Relaxed structures from a DFT study of Br on P's site in In4AsP3 (P-43m)

They can include metastable forms and reference structures, such as a clean host or a free molecule. Learned potentials proposed many of the starting structures, and made any amorphous part.

A periodic cell (As6BrIn24P17, charge +2), relaxed in r2SCAN+rVV10:
48
Lattice="-5.9341 -5.9341 5.9341 -5.9341 5.9341 5.9341 -5.9341 0 -11.8683" pbc="T T T"
In -7.674 1.291 -7.231
P -8.857 -2.929 -5.964
As -11.835 0.014 -5.959
As -5.882 -0.005 -5.931
P -8.94 3.005 -5.916
In -10.129 -4.638 -4.645
In -7.382 -1.523 -4.415
In -10.384 1.521 -4.405
Br -11.862 -2.977 -2.973
P -8.858 0.022 -3.014
P -2.967 -0.004 -2.97
P -11.867 2.985 -2.972
P -5.923 2.955 -2.963
In -7.39 -4.42 -1.512
In -4.409 -1.502 -1.499
In -13.35 1.519 -1.539
In -7.421 1.516 -1.498
In -10.345 4.403 -1.515
In -10.132 -1.301 -1.308
P -8.861 -3.002 0.017
As -11.898 0.014 0.014
As -5.934 -0.011 -0.009
As -0.047 -0.008 -0.015
P -8.901 2.955 -0.007
In -10.349 -4.415 1.534
In -13.343 -1.542 1.526
In -7.424 -1.495 1.516
In -10.343 1.509 1.517
In -4.478 1.518 1.505
In -7.459 4.433 1.492
P -3.01 -0.022 2.928
P -5.945 -2.979 2.955
P -14.79 -0.022 2.996
P -8.9 -0.011 2.963
P -11.836 2.966 2.973
P -5.965 2.967 2.952
In -7.451 -4.417 4.393
In -10.377 -1.494 4.41
In -4.454 -1.542 4.398
In -7.457 1.511 4.41
In -4.48 4.41 4.404
P -8.939 -3.001 5.908
As -11.866 -0.011 5.937
P -8.9 2.957 5.933
In -7.67 -1.298 7.23
In -10.381 1.52 7.423
In -7.453 4.404 7.44
P -8.943 0.023 8.937

A periodic cell (As6BrIn24P17), relaxed in r2SCAN+rVV10:
48
Lattice="-5.9341 -5.9341 5.9341 -5.9341 5.9341 5.9341 -5.9341 0 -11.8683" pbc="T T T"
In -7.394 -1.413 -10.337
In -10.409 -1.649 -7.384
In -7.847 1.206 -7.098
P -8.766 -2.963 -5.96
As -5.78 0.069 -6.022
As -11.86 -0.018 -5.893
P -9.044 2.992 -5.807
As -11.729 -5.676 -5.645
In -7.292 -1.449 -4.518
In -10.429 1.507 -4.289
In -10.068 -4.057 -4.033
P -8.798 0.008 -3.036
P -5.944 2.942 -3.029
P -2.935 -0.001 -2.925
P -11.907 3 -2.916
Br -12.884 -2.83 -2.846
In -10.07 -1.96 -1.951
In -10.253 4.421 -1.603
In -4.42 -1.54 -1.535
In -13.288 1.419 -1.467
In -7.42 1.506 -1.507
In -16.375 -1.389 -1.37
As -11.634 -0.234 -0.276
P -8.781 -2.996 0.02
As -5.898 0.011 0.002
P -8.875 2.974 -0.008
In -13.248 -1.501 1.359
In -10.386 1.431 1.384
In -10.264 -4.385 1.532
In -7.454 -1.433 1.513
In -7.434 4.449 1.512
In -4.476 1.557 1.585
P -14.656 -0.059 2.922
P -11.838 2.926 2.909
P -6.062 -2.946 3.019
P -3.106 -0.09 2.997
P -8.922 0.042 2.968
P -5.95 3.038 3.05
In -10.417 -1.517 4.334
In -7.414 -4.477 4.543
In -13.275 1.444 4.457
In -7.444 1.52 4.454
P -9.029 -2.99 5.872
As -11.774 -0.013 5.982
P -8.867 3.023 5.97
In -7.923 -1.156 7.157
In -10.431 1.669 7.477
P -9.057 0.152 8.969

A periodic cell (As6BrIn24P17, charge -2), relaxed in r2SCAN+rVV10:
48
Lattice="-5.9341 -5.9341 5.9341 -5.9341 5.9341 5.9341 -5.9341 0 -11.8683" pbc="T T T"
In -7.628 1.923 -7.891
In -10.432 -1.425 -7.309
As -6.073 0.269 -6.204
P -8.79 -2.838 -6.039
P -9.02 2.926 -5.949
As -12.093 -0.225 -5.669
In -7.39 -1.349 -4.572
In -10.437 1.42 -4.473
In -4.44 1.44 -4.533
In -13.59 -1.918 -4.022
P -5.964 -2.923 -3.06
Br -10.691 -3.118 -3.037
P -3.001 -0.029 -3.014
P -8.8 0.113 -3.012
P -11.834 3.015 -3.04
In -13.375 1.574 -1.644
In -7.432 -4.395 -1.544
In -4.463 -1.517 -1.536
In -7.424 1.615 -1.52
In -10.432 4.501 -1.485
In -10.02 -1.26 -1.281
As -11.967 -0.049 -0.055
As -6.019 -0.025 -0.032
P -8.973 2.961 0.006
P -8.777 -2.978 0.096
As -0.158 0.141 0.14
In -15.367 0.718 0.742
In -13.387 -1.672 1.509
In -1.608 -1.499 1.518
In -10.411 1.445 1.477
In -4.518 1.472 1.468
In -7.46 4.333 1.546
In -7.397 -1.516 1.616
P -11.765 -3.007 2.937
P -8.922 0.007 2.989
P -3.095 -0.007 2.966
P -5.95 2.917 3.049
P -5.922 -2.963 3.056
P -14.698 -0.161 3.089
In -7.537 -4.418 4.419
In -10.397 -1.475 4.443
In -7.443 1.42 4.538
P -9.015 -2.98 5.912
P -8.963 2.951 5.924
As -11.927 -0.008 5.964
In -10.421 1.511 7.448
P -8.995 0.025 8.898
In -10.49 -1.363 10.489

A periodic cell (As6BrIn24P17, charge -2, atomic moments summing to 1 μB), relaxed in r2SCAN+rVV10:
48
Lattice="-5.9341 -5.9341 5.9341 -5.9341 5.9341 5.9341 -5.9341 0 -11.8683" pbc="T T T"
In -7.556 1.899 -7.863
As -6.062 0.218 -6.169
P -8.783 -2.866 -6.076
P -9.019 2.954 -5.954
As -12.068 -0.185 -5.718
In -7.378 -1.388 -4.545
In -4.446 1.414 -4.51
In -10.428 1.451 -4.502
In -13.443 -1.913 -4.011
Br -10.558 -3.127 -3.012
P -5.973 -2.938 -3.031
P -2.998 -0.043 -2.991
P -8.804 0.122 -3.025
P -11.852 2.989 -3.037
In -13.386 1.533 -1.663
In -7.478 -4.39 -1.554
In -4.463 -1.532 -1.514
In -7.41 1.605 -1.525
In -10.443 4.47 -1.495
In -10.012 -1.219 -1.262
As -11.963 -0.03 -0.044
As -6.011 -0.025 -0.024
P -8.96 2.962 -0.005
P -8.805 -2.968 0.111
As -0.173 0.071 0.076
In -15.612 0.917 0.903
In -13.366 -1.692 1.483
In -10.411 1.472 1.489
In -4.489 1.471 1.469
In -7.456 4.367 1.522
In -7.411 -1.498 1.622
In -1.628 -1.51 1.56
P -11.766 -3.005 2.933
P -5.955 -2.975 3.043
P -14.704 -0.18 3.022
P -8.929 0.028 2.994
P -3.103 -0.019 2.988
P -5.96 2.928 2.998
In -7.567 -4.389 4.426
In -10.393 -1.475 4.446
In -4.529 -1.449 4.521
In -7.412 1.445 4.517
In -4.561 4.515 4.498
P -8.999 -2.949 5.936
As -11.939 0.013 5.936
P -8.955 2.938 5.933
In -10.427 1.502 7.459
P -9.002 -0.001 8.896

A periodic cell (As6BrIn24P17, charge -4), relaxed in r2SCAN+rVV10:
48
Lattice="-5.9341 -5.9341 5.9341 -5.9341 5.9341 5.9341 -5.9341 0 -11.8683" pbc="T T T"
In -7.333 1.554 -8.118
In -10.394 -1.601 -7.294
As -6.111 0.048 -6.066
P -8.8 2.844 -6.14
P -9.02 -3.124 -5.789
As -11.937 -0.122 -5.789
In -7.46 -1.564 -4.505
In -4.526 1.424 -4.515
In -10.324 1.551 -4.524
In -10.955 -4.124 -4.077
P -14.698 -0.113 -3.083
P -3.036 -0.128 -3.083
P -8.773 0.104 -3.012
P -11.836 2.946 -2.991
P -5.978 -2.86 -2.832
Br -11.89 -1.731 -2.053
In -7.342 1.623 -1.597
In -16.212 -1.476 -1.532
In -13.423 1.542 -1.529
In -10.39 4.5 -1.527
In -4.434 -1.464 -1.412
In -9.817 -0.845 -0.89
P -8.86 -3.026 0.049
As -6.043 -0.005 0.019
P -8.899 2.975 -0.047
As -11.874 0.317 0.301
In -13.488 -1.529 1.398
In -4.453 1.415 1.513
In -7.397 4.361 1.451
In -7.403 -1.616 1.595
In -10.29 1.721 1.736
P -11.844 -2.889 2.831
P -14.942 0.026 2.841
P -3.122 -0.245 2.907
P -5.945 -3.079 3.042
P -8.822 0.033 2.995
P -5.892 2.954 2.954
In -10.393 -1.467 4.343
In -13.447 1.433 4.331
In -7.516 -4.616 4.353
In -7.297 1.466 4.494
P -9.131 -3.167 5.676
As -11.87 0.023 5.909
P -8.918 2.891 5.893
As -5.928 5.892 5.908
In -7.381 -2.219 7.373
In -7.44 4.354 7.38
In -10.303 1.446 7.512

A periodic cell (As6BrIn24P17, charge -4, atomic moments summing to 1.1 μB), relaxed in r2SCAN+rVV10 with forces of up to 0.10 eV/Å left:
48
Lattice="-5.9341 -5.9341 5.9341 -5.9341 5.9341 5.9341 -5.9341 0 -11.8683" pbc="T T T"
In -7.249 1.742 -8.124
In -10.352 4.383 -7.435
In -10.429 -1.536 -7.273
As -6.112 0.031 -6.109
P -8.862 2.812 -6.11
P -9.115 -3.088 -5.715
In -7.481 -1.524 -4.489
In -4.506 1.356 -4.543
In -10.41 1.515 -4.503
In -13.633 -1.965 -4.1
In -10.808 -4.512 -4.012
P -8.603 0.328 -3.116
Br -11.038 -1.703 -2.981
P -3.017 -0.094 -3.03
P -11.914 2.931 -2.952
P -5.981 -2.969 -2.939
P -14.866 0.03 -2.925
In -7.231 1.738 -1.58
In -4.453 -1.542 -1.495
In -10.401 4.425 -1.486
In -13.509 1.617 -1.411
In -9.581 -0.742 -0.941
P -8.883 -3.106 0.001
As -6.023 -0.053 -0.045
As -11.957 0.06 0.021
P -8.914 2.924 -0.016
In -13.462 -1.603 1.37
In -7.46 -1.632 1.523
In -4.444 1.35 1.469
In -10.428 1.501 1.545
In -7.447 4.337 1.493
P -11.718 -2.853 2.807
P -14.827 -0.125 2.931
P -8.847 0.025 2.93
P -5.898 2.898 2.92
P -5.942 -3.017 3.016
P -3.056 -0.142 2.991
In -7.474 -4.552 4.382
In -10.29 -1.481 4.368
In -13.392 1.392 4.384
In -7.352 1.445 4.448
P -9.01 -3.108 5.796
As -11.852 -0.073 5.928
P -8.943 2.878 5.891
As -5.989 5.817 5.901
As -6.135 -0.146 6.095
In -7.519 4.346 7.437
In -10.382 1.467 7.467

A periodic cell (As6BrIn24P17, charge -3, atomic moments summing to 0.5 μB), relaxed in r2SCAN+rVV10:
48
Lattice="-5.9341 -5.9341 5.9341 -5.9341 5.9341 5.9341 -5.9341 0 -11.8683" pbc="T T T"
In -7.478 1.65 -8.118
In -10.383 -1.618 -7.314
As -6.098 0.109 -6.163
P -8.869 2.84 -6.079
P -8.973 -3.103 -5.816
As -11.961 -0.21 -5.77
In -7.434 -1.504 -4.555
In -4.52 1.431 -4.546
In -10.371 1.482 -4.486
In -10.852 -4.149 -4.104
P -3.031 -0.099 -3.083
P -14.756 -0.092 -3.027
P -8.761 0.102 -3.013
P -11.846 2.933 -2.986
P -5.971 -2.831 -2.876
Br -11.864 -1.756 -2.066
In -7.342 1.629 -1.592
In -16.265 -1.493 -1.498
In -13.392 1.514 -1.507
In -10.374 4.489 -1.544
In -4.419 -1.468 -1.429
In -9.785 -0.859 -0.895
P -8.832 -3.024 0.046
As -6.037 -0.014 0
P -8.896 2.984 -0.045
As -11.843 0.288 0.303
In -13.463 -1.538 1.397
In -4.473 1.41 1.5
In -7.396 4.365 1.468
In -7.383 -1.616 1.59
In -10.28 1.723 1.729
P -11.827 -2.904 2.836
P -14.913 0.02 2.84
P -3.122 -0.239 2.897
P -5.929 -3.083 3.029
P -8.823 0.018 2.978
P -5.905 2.929 2.972
In -10.378 -1.471 4.344
In -13.423 1.457 4.315
In -7.503 -4.599 4.36
In -7.316 1.415 4.504
P -9.092 -3.144 5.719
As -11.871 0.012 5.896
P -8.907 2.883 5.889
As -5.941 5.901 5.927
In -7.443 4.347 7.383
In -7.535 -2.128 7.507
In -10.315 1.443 7.482

A periodic cell (As6BrIn24P17, charge -1, atomic moments summing to 0.5 μB), relaxed in r2SCAN+rVV10:
48
Lattice="-5.9341 -5.9341 5.9341 -5.9341 5.9341 5.9341 -5.9341 0 -11.8683" pbc="T T T"
In -7.365 -1.429 -10.373
In -10.37 -1.652 -7.358
In -7.863 1.202 -7.096
As -5.788 0.067 -6.015
P -8.792 -2.986 -5.895
As -11.839 -0.012 -5.889
P -9.069 3.01 -5.823
As -11.707 -5.694 -5.674
In -7.308 -1.448 -4.507
In -10.421 1.531 -4.276
In -10.218 -4.025 -3.944
P -8.775 0.055 -3.028
P -2.93 -0.029 -2.935
P -11.917 3 -2.894
Br -12.978 -2.749 -2.772
In -10.071 -1.897 -1.904
In -10.248 4.439 -1.61
In -4.411 -1.566 -1.544
In -7.394 1.538 -1.519
In -13.323 1.429 -1.439
As -11.66 -0.221 -0.255
As -5.896 -0.009 -0.027
P -8.88 2.971 -0.014
P -8.765 -2.993 0.05
In -13.276 -1.502 1.368
In -10.393 1.43 1.385
In -10.253 -4.392 1.535
In -7.428 -1.445 1.523
In -4.447 1.514 1.539
In -7.422 4.426 1.5
P -11.853 -2.974 2.898
P -14.667 -0.032 2.912
P -11.843 2.917 2.91
P -6.032 -2.938 3.035
P -3.083 -0.119 2.975
P -8.903 0.047 2.957
P -5.931 2.985 2.99
In -10.397 -1.505 4.329
In -7.419 1.512 4.44
In -7.386 -4.518 4.512
In -13.29 1.446 4.458
In -4.558 4.536 4.516
P -9.002 -3.007 5.838
As -11.769 -0.01 5.979
P -8.858 3.005 5.96
In -7.919 -1.155 7.136
In -10.42 1.667 7.484
P -9.053 0.143 8.963

A periodic cell (As6BrIn24P17, charge +1, atomic moments summing to 0.4 μB), relaxed in r2SCAN+rVV10:
48
Lattice="-5.9341 -5.9341 5.9341 -5.9341 5.9341 5.9341 -5.9341 0 -11.8683" pbc="T T T"
In -7.669 1.294 -7.246
P -8.844 -2.938 -5.962
As -5.887 -0.002 -5.926
P -8.946 2.993 -5.918
In -10.121 -4.633 -4.619
In -7.389 -1.511 -4.414
In -10.393 1.517 -4.411
P -8.847 0.045 -3.01
P -2.958 -0.006 -2.971
P -11.861 3.001 -2.973
Br -11.829 -3.039 -2.944
In -7.396 -4.411 -1.512
In -4.409 -1.502 -1.499
In -13.343 1.522 -1.543
In -7.409 1.528 -1.504
In -10.337 4.424 -1.521
In -10.135 -1.321 -1.348
P -8.842 -2.974 0.022
As -11.875 0.014 0.002
As -5.926 -0.001 -0.007
As -0.029 0.001 -0.019
P -8.899 2.963 -0.012
In -10.326 -4.412 1.518
In -13.326 -1.556 1.502
In -7.415 -1.483 1.532
In -1.514 -1.508 1.508
In -10.348 1.517 1.511
In -4.457 1.53 1.497
In -7.446 4.428 1.491
P -3.025 -0.029 2.939
P -11.835 -2.982 2.956
P -5.949 -2.971 2.97
P -14.754 -0.039 2.98
P -8.898 0.009 2.961
P -11.839 2.973 2.976
P -5.949 2.971 2.951
In -7.456 -4.408 4.406
In -10.372 -1.483 4.4
In -4.457 -1.539 4.423
In -7.447 1.515 4.416
In -4.462 4.427 4.401
P -8.94 -2.97 5.901
As -11.864 -0.003 5.934
As -5.929 0.006 5.923
P -8.891 2.967 5.935
In -7.633 -1.353 7.313
In -10.384 1.535 7.426
P -8.95 0.052 8.926

A periodic cell (As6BrIn24P17), relaxed in r2SCAN+rVV10:
48
Lattice="-5.9341 -5.9341 5.9341 -5.9341 5.9341 5.9341 -5.9341 0 -11.8683" pbc="T T T"
In -7.711 1.919 -7.9
In -10.445 -1.502 -7.311
As -6.073 0.238 -6.232
P -8.758 -2.952 -6.047
P -9.021 2.952 -5.944
As -12.067 -0.257 -5.666
In -9.95 -4.758 -4.788
In -7.338 -1.402 -4.573
In -4.439 1.432 -4.558
In -10.436 1.419 -4.474
In -13.652 -1.908 -4.047
P -5.915 -2.914 -3.056
P -8.76 0.115 -3.054
P -2.985 -0.019 -3.018
P -11.824 2.986 -3.025
Br -10.812 -3.068 -2.889
In -13.316 1.498 -1.651
In -7.406 -4.395 -1.597
In -7.382 1.638 -1.56
In -4.427 -1.501 -1.523
In -10.397 4.513 -1.54
In -9.871 -1.176 -1.224
As -11.874 -0.032 -0.06
As -6.019 -0.028 -0.057
P -8.931 3.002 -0.049
P -8.747 -2.995 0.081
As -0.144 0.048 0.054
In -13.305 -1.683 1.424
In -4.516 1.441 1.454
In -10.361 1.507 1.468
In -7.441 4.366 1.527
In -7.367 -1.515 1.61
In -1.598 -1.523 1.584
P -11.74 -2.983 2.9
P -14.667 -0.134 2.912
P -5.906 -2.987 3.032
P -8.887 0.028 2.958
P -3.115 -0.048 2.986
P -5.963 2.894 3.018
In -7.533 -4.386 4.389
In -10.365 -1.453 4.401
In -4.562 4.47 4.483
In -7.426 1.407 4.551
P -9.023 -2.995 5.89
As -11.91 -0.009 5.919
P -8.923 2.962 5.937
In -10.401 1.503 7.423
P -9.013 0.018 8.941

A periodic cell (As6BrIn24P17), relaxed in r2SCAN+rVV10:
48
Lattice="-5.9341 -5.9341 5.9341 -5.9341 5.9341 5.9341 -5.9341 0 -11.8683" pbc="T T T"
In -7.728 1.893 -7.874
In -10.465 -1.513 -7.306
As -6.079 0.237 -6.226
P -8.761 -2.957 -6.053
P -9.03 2.947 -5.927
As -12.08 -0.262 -5.66
In -9.95 -4.754 -4.776
In -7.354 -1.404 -4.567
In -10.445 1.407 -4.468
In -4.451 1.431 -4.547
In -13.669 -1.937 -4.021
Br -10.845 -2.981 -2.97
P -5.922 -2.913 -3.049
P -2.993 -0.021 -3.012
P -8.759 0.12 -3.042
P -11.828 2.984 -3.021
In -7.401 -4.398 -1.583
In -13.311 1.492 -1.644
In -4.432 -1.505 -1.514
In -7.385 1.642 -1.548
In -10.406 4.506 -1.533
In -9.877 -1.183 -1.221
As -6.031 -0.036 -0.052
As -11.876 -0.038 -0.049
P -8.939 3.002 -0.037
P -8.761 -3.005 0.081
As -0.145 0.047 0.068
In -13.319 -1.676 1.437
In -4.526 1.428 1.462
In -10.364 1.504 1.48
In -7.447 4.367 1.536
In -7.382 -1.523 1.614
In -1.605 -1.527 1.59
P -11.747 -2.978 2.908
P -14.681 -0.123 2.929
P -5.918 -3 3.032
P -3.131 -0.064 2.996
P -8.892 0.025 2.968
P -5.963 2.895 3.024
In -7.534 -4.398 4.399
In -10.365 -1.458 4.413
In -4.566 4.466 4.498
In -7.42 1.403 4.555
P -9.027 -3.009 5.901
As -11.909 -0.011 5.93
P -8.924 2.955 5.94
In -10.394 1.498 7.433
P -9.011 0.01 8.956

A periodic cell (As12BrIn48P35, charge +2), relaxed in r2SCAN+rVV10:
96
Lattice="5.9341 11.8683 5.9341 5.9341 5.9341 -11.8683 -5.9341 11.8683 -5.9341" pbc="T T T"
P 2.967 11.869 -14.831
In 1.502 16.262 -13.388
As -0.003 11.869 -11.865
P 2.972 14.836 -11.864
As 0.045 17.789 -11.847
P 3.007 20.733 -11.839
In 4.198 10.579 -10.581
In 1.481 13.402 -10.373
In -1.509 16.286 -10.35
In 4.424 16.311 -10.368
In 7.438 13.414 -10.347
In 1.506 19.327 -10.319
In 4.456 22.244 -10.336
Br 5.937 8.914 -8.901
P -2.969 11.879 -8.896
P 2.935 11.898 -8.868
P 0.011 14.853 -8.894
P 5.938 14.863 -8.903
P 2.972 17.803 -8.898
P 0.002 20.768 -8.874
P 5.935 20.755 -8.901
P 2.968 23.736 -8.901
P 5.935 26.685 -8.898
In -1.482 13.371 -7.465
In 4.438 13.416 -7.458
In 7.412 22.243 -7.466
In 1.462 10.358 -7.449
In 1.52 16.305 -7.432
In 7.449 16.311 -7.435
In 4.423 19.315 -7.435
In 1.513 22.241 -7.431
In 4.418 25.244 -7.433
In 4.193 7.219 -7.224
In 7.677 10.58 -7.222
P -2.931 14.872 -5.956
As 11.824 17.788 -5.952
P 8.865 20.735 -5.961
P 2.969 2.979 -5.935
As 0 5.942 -5.936
P -2.973 8.911 -5.929
P 2.935 8.936 -5.907
As -0.002 11.875 -5.925
As 5.896 11.887 -5.916
P 2.974 14.833 -5.935
P 8.899 14.832 -5.937
As 0.011 17.807 -5.933
As 5.927 17.798 -5.936
P 2.968 20.774 -5.934
In -4.196 13.156 -4.644
In 1.482 7.432 -4.403
In -1.482 10.336 -4.433
In 4.438 10.347 -4.389
In 1.525 13.369 -4.432
In 7.446 13.389 -4.41
In -1.455 16.29 -4.42
In 4.422 16.302 -4.426
In 10.366 16.259 -4.413
In 1.519 19.312 -4.429
In 7.388 19.322 -4.42
In 4.412 22.241 -4.431
P 2.974 5.938 -2.967
P 2.974 11.864 -2.967
P 0.032 14.832 -2.968
P 5.917 14.827 -2.972
P -2.927 17.831 -3
P 2.969 17.805 -2.965
P 8.861 17.776 -3.003
P 0.008 20.777 -2.981
P 5.907 20.776 -2.963
P 0.008 8.905 -2.948
P -2.927 11.844 -2.928
In 1.505 4.415 -1.547
In 4.425 7.435 -1.495
In -1.515 7.452 -1.517
In 1.52 10.367 -1.5
In -1.453 13.384 -1.511
In 4.423 13.373 -1.5
In 1.521 16.304 -1.502
In 7.406 16.27 -1.501
In -1.472 19.339 -1.501
In 4.412 19.311 -1.5
In 1.51 22.224 -1.523
As 0.045 5.953 -0.018
P 2.972 8.899 0.005
As 0.013 11.864 0.006
As 5.937 11.873 0.001
P 2.969 14.837 0.002
As 0.005 17.802 0
In 4.431 10.37 1.501
In 1.517 13.38 1.505
In 7.448 13.377 1.497
In 4.42 16.308 1.497
In 1.513 19.308 1.502
P 5.936 14.843 2.943
P 2.972 11.868 2.966
In 4.434 13.396 4.384

A periodic cell (As12BrIn48P35), relaxed in r2SCAN+rVV10:
96
Lattice="5.9341 11.8683 5.9341 5.9341 5.9341 -11.8683 -5.9341 11.8683 -5.9341" pbc="T T T"
As 0.169 18.06 -17.535
In 1.786 19.715 -15.91
In 1.798 21.826 -13.825
In 4.414 13.374 -13.367
In 1.531 16.292 -13.43
P 2.967 14.855 -11.874
As 0.023 17.803 -11.897
P 3.051 20.714 -11.876
In 4.004 10.677 -10.693
In 1.421 13.484 -10.389
In -1.525 16.316 -10.376
In 4.484 16.284 -10.39
In 1.54 19.326 -10.379
In 4.434 22.236 -10.401
P 3.006 17.789 -8.953
P 5.914 20.741 -8.965
Br 4.919 8.933 -8.865
P -2.961 11.883 -8.897
P 2.845 11.992 -8.905
P 5.969 14.824 -8.91
P -0.026 14.904 -8.896
P 0.025 20.771 -8.934
P 2.967 23.733 -8.947
P 5.941 26.701 -8.922
In 1.492 10.349 -7.469
In 4.529 13.289 -7.45
In -1.484 13.38 -7.465
In 1.588 16.283 -7.467
In 7.484 16.289 -7.455
In 4.434 19.299 -7.464
In 1.527 22.229 -7.468
In 7.354 22.238 -7.536
In 4.404 25.253 -7.481
In 3.976 7.102 -7.142
As 6.133 11.61 -6.228
P 8.786 20.743 -6.055
As 0.012 11.869 -5.952
P 3.022 14.773 -5.981
P -2.873 14.884 -5.977
As 5.938 17.783 -5.965
As 0.137 17.856 -5.968
P 2.999 20.785 -5.957
As 5.923 23.764 -5.962
P -2.96 8.916 -5.944
P 8.951 14.855 -5.936
P 2.845 8.91 -5.829
In 7.438 13.253 -4.598
In 4.538 10.369 -4.545
In 4.428 16.27 -4.462
In -1.393 16.361 -4.508
In 10.436 16.356 -4.458
In 1.419 7.41 -4.355
In -1.484 10.352 -4.447
In 1.533 13.367 -4.446
In 7.401 19.315 -4.437
In 1.558 19.378 -4.386
In 4.426 22.255 -4.44
P 3.016 11.816 -3.052
P 5.903 14.698 -3.086
P 2.966 5.946 -2.961
P 0.017 14.819 -2.992
P 8.766 17.672 -3.012
P -2.843 17.849 -3.02
P 2.988 17.784 -2.983
P 5.913 20.769 -2.979
P -0.028 8.901 -2.932
P -2.874 11.84 -2.938
P 0.073 20.86 -2.906
In 1.593 10.317 -1.55
In 7.33 16.147 -1.568
In 1.533 4.392 -1.525
In 4.482 7.429 -1.525
In -1.39 13.3 -1.457
In 4.414 13.32 -1.544
In 1.516 16.276 -1.529
In 4.418 19.297 -1.507
In -1.45 19.354 -1.517
In 1.497 22.382 -1.375
As 0.037 5.93 -0.005
P 3.027 8.876 -0.008
As 0.141 11.811 0.015
As 5.952 11.862 -0.02
P 2.989 14.814 -0.028
P 8.89 14.838 -0.021
As 0.029 17.803 -0.02
As 5.937 17.763 -0.028
In 1.557 7.444 1.518
In 4.467 10.357 1.514
In 1.585 13.362 1.534
In 7.45 13.372 1.499
In 4.423 16.28 1.494
In 1.525 19.314 1.49
P 3.051 11.874 3.012
P 5.941 14.83 2.958
P 2.97 17.797 2.957
In 4.528 13.359 4.505

A periodic cell (As6BrIn24P17, charge +2), relaxed in HSE06:
48
Lattice="-5.9341 -5.9341 5.9341 -5.9341 5.9341 5.9341 -5.9341 0 -11.8683" pbc="T T T"
In -7.674 1.291 -7.231
P -8.857 -2.929 -5.964
As -11.835 0.014 -5.959
As -5.882 -0.005 -5.931
P -8.94 3.005 -5.916
In -10.129 -4.638 -4.645
In -7.382 -1.523 -4.415
In -10.384 1.521 -4.405
Br -11.862 -2.977 -2.973
P -8.858 0.022 -3.014
P -2.967 -0.004 -2.97
P -11.867 2.985 -2.972
P -5.923 2.955 -2.963
In -7.39 -4.42 -1.512
In -4.409 -1.502 -1.499
In -13.35 1.519 -1.539
In -7.421 1.516 -1.498
In -10.345 4.403 -1.515
In -10.132 -1.301 -1.308
P -8.861 -3.002 0.017
As -11.898 0.014 0.014
As -5.934 -0.011 -0.009
As -0.047 -0.008 -0.015
P -8.901 2.955 -0.007
In -10.349 -4.415 1.534
In -13.343 -1.542 1.526
In -7.424 -1.495 1.516
In -10.343 1.509 1.517
In -4.478 1.518 1.505
In -7.459 4.433 1.492
P -3.01 -0.022 2.928
P -5.945 -2.979 2.955
P -14.79 -0.022 2.996
P -8.9 -0.011 2.963
P -11.836 2.966 2.973
P -5.965 2.967 2.952
In -7.451 -4.417 4.393
In -10.377 -1.494 4.41
In -4.454 -1.542 4.398
In -7.457 1.511 4.41
In -4.48 4.41 4.404
P -8.939 -3.001 5.908
As -11.866 -0.011 5.937
P -8.9 2.957 5.933
In -7.67 -1.298 7.23
In -10.381 1.52 7.423
In -7.453 4.404 7.44
P -8.943 0.023 8.937

A periodic cell (As6BrIn24P17, charge +1, net moment 1 μB), relaxed in HSE06:
48
Lattice="-5.9341 -5.9341 5.9341 -5.9341 5.9341 5.9341 -5.9341 0 -11.8683" pbc="T T T"
In -7.669 1.294 -7.246
P -8.844 -2.938 -5.962
As -5.887 -0.002 -5.926
P -8.946 2.993 -5.918
In -10.121 -4.633 -4.619
In -7.389 -1.511 -4.414
In -10.393 1.517 -4.411
P -8.847 0.045 -3.01
P -2.958 -0.006 -2.971
P -11.861 3.001 -2.973
Br -11.829 -3.039 -2.944
In -7.396 -4.411 -1.512
In -4.409 -1.502 -1.499
In -13.343 1.522 -1.543
In -7.409 1.528 -1.504
In -10.337 4.424 -1.521
In -10.135 -1.321 -1.348
P -8.842 -2.974 0.022
As -11.875 0.014 0.002
As -5.926 -0.001 -0.007
As -0.029 0.001 -0.019
P -8.899 2.963 -0.012
In -10.326 -4.412 1.518
In -13.326 -1.556 1.502
In -7.415 -1.483 1.532
In -1.514 -1.508 1.508
In -10.348 1.517 1.511
In -4.457 1.53 1.497
In -7.446 4.428 1.491
P -3.025 -0.029 2.939
P -11.835 -2.982 2.956
P -5.949 -2.971 2.97
P -14.754 -0.039 2.98
P -8.898 0.009 2.961
P -11.839 2.973 2.976
P -5.949 2.971 2.951
In -7.456 -4.408 4.406
In -10.372 -1.483 4.4
In -4.457 -1.539 4.423
In -7.447 1.515 4.416
In -4.462 4.427 4.401
P -8.94 -2.97 5.901
As -11.864 -0.003 5.934
As -5.929 0.006 5.923
P -8.891 2.967 5.935
In -7.633 -1.353 7.313
In -10.384 1.535 7.426
P -8.95 0.052 8.926

A periodic cell (As6BrIn24P17), relaxed in HSE06:
48
Lattice="-5.9341 -5.9341 5.9341 -5.9341 5.9341 5.9341 -5.9341 0 -11.8683" pbc="T T T"
In -7.386 -1.417 -10.339
In -10.413 -1.639 -7.378
In -7.844 1.212 -7.111
P -8.77 -2.961 -5.96
As -5.802 0.058 -6.007
As -11.873 -0.01 -5.895
P -9.036 2.993 -5.814
As -11.724 -5.678 -5.648
In -7.305 -1.46 -4.499
In -10.428 1.51 -4.3
In -10.06 -4.051 -4.029
P -8.799 0.021 -3.032
P -5.937 2.945 -3.033
Br -12.88 -2.851 -2.868
P -2.933 0 -2.927
P -11.901 2.998 -2.915
In -10.054 -1.945 -1.941
In -10.262 4.428 -1.591
In -4.418 -1.534 -1.533
In -13.284 1.424 -1.463
In -7.414 1.514 -1.509
In -16.38 -1.389 -1.367
As -11.642 -0.242 -0.278
P -8.782 -2.993 0.024
As -5.899 0.012 0.003
P -8.88 2.971 -0.008
In -13.252 -1.498 1.368
In -10.389 1.421 1.376
In -10.268 -4.392 1.525
In -7.448 -1.439 1.517
In -7.434 4.446 1.51
In -4.475 1.555 1.582
P -14.666 -0.057 2.928
P -11.828 2.921 2.91
P -6.046 -2.949 3.018
P -3.106 -0.096 2.992
P -8.921 0.041 2.965
P -5.949 3.038 3.048
In -10.418 -1.51 4.333
In -7.408 -4.474 4.541
In -13.283 1.454 4.45
In -7.45 1.529 4.452
P -9.029 -2.99 5.866
As -11.785 -0.008 5.973
P -8.873 3.026 5.974
In -7.919 -1.166 7.166
In -10.425 1.652 7.477
P -9.047 0.144 8.978
